{"compound": "bare W(110) vs. amorphous Si3N4, NH2 and NH densities 4.3 and 4.3 nm⁻²", "system": "initial uptake of tetrakis(ethylmethylamido)hafnium after the inhibitor acetylacetone (enol) (100 Pa; a full layer wherever it stays), precursor at 10 Pa", "method": "transition-state theory on optB88-vdW//r²SCAN+rVV10 (no better than guessing on published processes)", "remark": "r2SCAN+rVV10 missed its lab check on sticking probabilities; first steps on ideal surfaces, not a film's selectivity; one patch of a glass that a learned potential made; the limits are for a further step that takes 1 s or no time; the slab has a lower form; this approach missed its lab check on selectivity", "log10 uptake-rate ratio, W(110) over Si3N4, at 150 °C (lower bound)": 42.3, "log10 uptake-rate ratio, W(110) over Si3N4, at 250 °C (lower bound)": 33.8, "log10 uptake-rate ratio, W(110) over Si3N4, at 350 °C (lower bound)": 28.0, "upper end of the range of log10(rate on W(110) / rate on Si3N4) for uptake at 150 °C": 65.8, "upper end of the range of log10(rate on W(110) / rate on Si3N4) for uptake at 250 °C": 52.8, "upper end of the range of log10(rate on W(110) / rate on Si3N4) for uptake at 350 °C": 44.0}